Simulation summary

vacant O site with hydrogen introduced, located close to where amorphous Al2O3 meets the (001) face of bixbyite In2O3, in bixbyite In2O3, 2.4 Å from interface 1 by r2SCAN (remark: one site in one model; the passivant doesn't stay bonded at the defect; its depth differs with its charge; not checked against measurements) => binding energy (positive if bound) relative to interstitial H 7.3 Å into the bixbyite In2O3 (Fermi level at the VBM of bixbyite In2O3) -0.05 eV, binding energy (positive if bound) relative to interstitial H 7.3 Å into the bixbyite In2O3 (Fermi level at mid-gap of bixbyite In2O3) -0.05 eV